{"formula": "Fe3Pd2Zn", "sg": "P-3m1", "xc": "DFT (PBE)", "magnetic moment per atom [μ_B/atom]": 1.45}
{"formula": "YNbB4", "sg": "Pbam", "xc": "DFT (r2SCAN)", "calculated E_g [eV]": 0.00}
{"formula": "Rh4IrGe3", "sg": "Pbam", "xc": "a learned potential, at 300 K with vibrations, on a structure that the potential relaxed and DFT didn't", "finite-temperature volume V at 300 K (MLIP, vibrations included) [Å³ per atom]": 14.00}
{"formula": "ScMgRhPt", "sg": "P4/nmm", "xc": "DFT (r2SCAN)", "magnetic moment per atom [μ_B/atom]": 0.00}